Computed values

Crystal & Case & Method & Remark & Result \\
\hline
the reaction SiH3N(CH3)2* → SiH2N(CH3)2* + H* on Si-terminated NiSi2(111) precovered with 5.2 CH2CHCH2 per nm² & 1.15 nm² cell & optB88-vdW//rev-vdW-DF2 & the same calculation in rev-vdW-DF2 missed its lab check on clean surfaces' barriers; the layer has a lower arrangement that the search missed; the surface itself rearranges; the search may have missed a lower arrangement of the layer; the barrier may be too low, as DFT didn't follow the whole path & transition-state energy relative to the gas-phase reactant 1.40 eV \\
NH₃* dissociation to NH₂* + H* on (CH₃)₃CN/Mo(321) with 3.0 (CH₃)₃CN species/nm² & 1.67 nm² cell & optB88-vdW//rev-vdW-DF2 & the same calculation in rev-vdW-DF2 missed its lab check on clean surfaces' barriers; the layer has a lower arrangement that the search missed; counts from the reactant's rearranged layer; the top may be too high, as its layer is in a higher form than the reactant's; the search may have missed a lower arrangement of the layer; any barrier to entering the layer is left out & transition-state energy relative to the gas-phase reactant -0.21 eV \\
reaction Rh(CH2CHCHCH2)(Cp)* → Rh(cyclo[CCHCHCHCH])(CH2CHCHCH2)* + H* on Rh(111) precovered with 1.9 (Cp) per nm² & 1.57 nm² cell & rev-vdW-DF2 & this method missed its lab check on clean surfaces' barriers & transition-state energy relative to the gas-phase reactant -1.14 eV; ΔΔE_TS (covered − clean, each vs. gas phase) 1.16 eV \\
ScI₃* dissociation to ScI₂* and I* on the Al/Sc-terminated Al₃Sc(111) surface at a preadsorbed Al coverage of 16.4 nm⁻² & 1.16 nm² cell & RPBE//rev-vdW-DF2 & the barrier may be too high, as the path starts above the reactants' lowest state; the saddle has no imaginary mode on a rigid slab; the surface itself rearranges; the saddle is mainly another motion than the bond's breaking & transition-state energy relative to the gas-phase reactant -1.33 eV; ΔΔE_TS (covered − clean, each vs. gas phase) 0.22 eV \\
HF(ads) → F(ads) + H(ads) on Al₃Ta(110) (Al termination) with 17.2 F nm⁻² preadsorbed & 1.4 nm² cell & RPBE//rev-vdW-DF2 & the layer has a lower arrangement that the search missed; the surface itself rearranges; counts from the reactant's rearranged layer; the top may be too high, as its layer is in a higher form than the reactant's; may include a further rebuilding of the surface; the layer is metastable & transition-state energy relative to the gas-phase reactant 1.41 eV \\
reaction Ir(EtCp)(cod)* → Ir(cyclo[C(CHCH3)CHCHCHCH])(cod)* + H* on Ir(111) precovered with 3.7 CO per nm² & 1.61 nm² cell, cod: 1,5-cyclooctadiene & r²SCAN+rVV10//rev-vdW-DF2 & the same calculation in rev-vdW-DF2 missed its lab check on clean surfaces' barriers; any barrier to entering the layer is left out & transition-state energy relative to the gas-phase reactant -1.21 eV \\
surface reaction WO₂(ad) → WO(ad) + O(ad) on the Si termination of tetragonal WSi₂(112) in the presence of preadsorbed Si (16.9 atoms per nm²) & 1.24 nm² cell & RPBE//rev-vdW-DF2 & the layer has a lower arrangement that the search missed; the surface itself rearranges; the top lies below the separated reactants or products & transition-state energy relative to the gas-phase reactant -3.67 eV; ΔΔE_TS (covered − clean, each vs. gas phase) -0.14 eV \\
reaction Co(tmeda)Cl2* → Co(CH3N(CH2)CH2CH2N(CH3)CH3)Cl2* + H* on Co/Si-terminated CoSi(100) precovered with 14.1 Si per nm² & 1.56 nm² cell, tmeda: tetramethylethylenediamine & optB88-vdW//rev-vdW-DF2 & the same calculation in rev-vdW-DF2 missed its lab check on clean surfaces' barriers; the surface itself rearranges & transition-state energy relative to the gas-phase reactant -0.68 eV \\
the reaction RuH2(PF3)4* → RuH2(PF3)3* + PF3* on Al/Ru-terminated RuAl(110) & - & RPBE//rev-vdW-DF2 & only an estimate, as no saddle converged & transition-state energy relative to the gas-phase reactant 0.87 eV \\
dissociation of adsorbed AlI₃ into adsorbed AlI₂ and I on Al/Rh-terminated RhAl(110) with 5.9 preadsorbed Cl atoms per nm² & 1.01 nm² cell & RPBE//rev-vdW-DF2 & the saddle has no imaginary mode on a rigid slab & transition-state energy relative to the gas-phase reactant 0.35 eV \\
reaction Ru(CO)4* → Ru(CO)3* + CO* on Ru/Si-terminated CsCl-type RuSi(110) precovered with 10.3 H per nm² & 0.97 nm² cell & rev-vdW-DF2 & this method missed its lab check on clean surfaces' barriers; the layer rearranges into a higher form than its reference, and a lower one may exist; only an estimate, as no saddle converged & transition-state energy relative to the gas-phase reactant -2.78 eV \\
elementary step SiH₂I₂* → SiHI₂* + H* on NiSi(111) (Ni/Si termination, PF₃ precoverage 2.6 nm⁻²) & 1.16 nm² cell & r²SCAN+rVV10//rev-vdW-DF2 & the same calculation in rev-vdW-DF2 missed its lab check on clean surfaces' barriers; the barrier may be too high, as the path starts above the reactants' lowest state; the layer rearranges into a higher form than its reference, and a lower one may exist; any barrier to entering the layer is left out & transition-state energy relative to the gas-phase reactant 0.06 eV \\
reaction O₂* → 2 O* on Ru(10-15) precovered with 1.2 dmpd per nm² & 1.69 nm² cell, dmpd: 2,4-dimethylpentadienyl & r²SCAN+rVV10//rev-vdW-DF2 & the same calculation in rev-vdW-DF2 missed its lab check on clean surfaces' barriers; any barrier to entering the layer is left out & transition-state energy relative to the gas-phase reactant -2.76 eV \\
H transfer to the surface (SiH₃N(CH₃)₂* → SiH₂N(CH₃)₂* + H*) on the Si-terminated TaSi₂(10-12) slab with a preadsorbed Cl layer of 7.9 atoms nm⁻² & 1.53 nm² cell & rev-vdW-DF2 & this method missed its lab check on clean surfaces' barriers; the layer has a lower arrangement that the search missed; the surface itself rearranges; the layer rearranges into a higher form than its reference, and a lower one may exist; may include a further rebuilding of the surface; any barrier to entering the layer is left out & transition-state energy relative to the gas-phase reactant -0.55 eV \\
the reaction Si3H8* → SiH3SiH2* + SiH3* on Ni-terminated δ-Ni2Si(100) (axes b < a < c) precovered with 5.7 CO per nm² & 1.05 nm² cell & rev-vdW-DF2 & this method missed its lab check on clean surfaces' barriers; the barrier may be too high, as the path starts above the reactants' lowest state & transition-state energy relative to the gas-phase reactant -0.53 eV \\
the reaction TiCpCl3* → TiCpCl2* + Cl* on Al-terminated Al3Ti(110) precovered with 17.1 H per nm² & 1.4 nm² cell & RPBE//rev-vdW-DF2 & the layer rearranges into a higher form than its reference, and a lower one may exist; the search may have missed a lower arrangement of the layer; any barrier to entering the layer is left out & transition-state energy relative to the gas-phase reactant 0.36 eV \\
the reaction Ti(N(CH3)2)3(Cp)* → Ti(CH3NCH2)(N(CH3)2)2(Cp)* + H* on Si/Ti-terminated C54-TiSi2(131) (axes a < b < c) & - & RPBE//rev-vdW-DF2 & the barrier may be too low, as DFT didn't follow the whole path & transition-state energy relative to the gas-phase reactant 1.52 eV \\
the reaction SiHCl3* → SiCl3* + H* on Si-terminated tetragonal MoSi2(112) precovered with 2.4 (CH3)3CN per nm² & 1.65 nm² cell & RPBE//rev-vdW-DF2 & the barrier may be too low, as DFT didn't follow the whole path & transition-state energy relative to the gas-phase reactant 1.23 eV \\
reaction Cu(P(CH3)3)(Cp)* → Cu(cyclo[CCHCHCHCH])(P(CH3)3)* + H* on Al/Cu-terminated θ-CuAl2(101) & - & optB88-vdW//rev-vdW-DF2 & the same calculation in rev-vdW-DF2 missed its lab check & transition-state energy relative to the gas-phase reactant -0.62 eV \\
the reaction AlCl3* → AlCl2* + Cl* on Al/Ni-terminated NiAl(110) precovered with 3.2 PF3 per nm² & 0.94 nm² cell & RPBE//rev-vdW-DF2 & - & transition-state energy relative to the gas-phase reactant 0.59 eV; ΔΔE_TS (covered − clean, each vs. gas phase) 0.91 eV \\
Si₂Cl₆* → 2 SiCl₃* over Mo-covered, Si-terminated Mo₃Si(110) at an Mo density of 17.7 nm⁻² & 1.35 nm² cell & r²SCAN+rVV10//rev-vdW-DF2 & the same calculation in rev-vdW-DF2 missed its lab check on clean surfaces' barriers; only an estimate, as no saddle converged; a reactant or product has no intact minimum & transition-state energy relative to the gas-phase reactant -1.63 eV \\
surface reaction SiH₂I₂* → SiHI₂* + H* on silicon-terminated CoSi₂(111) precovered with 3.4 acac/nm² & 1.49 nm² cell, acac: acetylacetonate & optB88-vdW//rev-vdW-DF2 & the same calculation in rev-vdW-DF2 missed its lab check on clean surfaces' barriers; the layer has a lower arrangement that the search missed; the surface itself rearranges; counts from the reactant's rearranged layer; the top may be too high, as its layer is in a higher form than the reactant's & transition-state energy relative to the gas-phase reactant 0.40 eV \\
reaction RhCl₃* → RhCl₂* + Cl* on Si-terminated MnP-type RhSi(011) (axes b < a < c) precovered with 15.2 H per nm² & 1.58 nm² cell & RPBE//rev-vdW-DF2 & the saddle has no imaginary mode on a rigid slab & transition-state energy relative to the gas-phase reactant -1.41 eV; ΔΔE_TS (covered − clean, each vs. gas phase) 1.47 eV \\
reaction IrCl(CO)3* → Ir(CO)3* + Cl* on Si-terminated IrSi(011) (axes b < a < c) precovered with 7.6 Cl per nm² & 1.57 nm² cell & r²SCAN+rVV10//rev-vdW-DF2 & the same calculation in rev-vdW-DF2 missed its lab check on clean surfaces' barriers; the barrier may be far too high, as the path may not begin at the reactant's lowest pose; the layer rearranges into a higher form than its reference, and a lower one may exist & transition-state energy relative to the gas-phase reactant -0.15 eV \\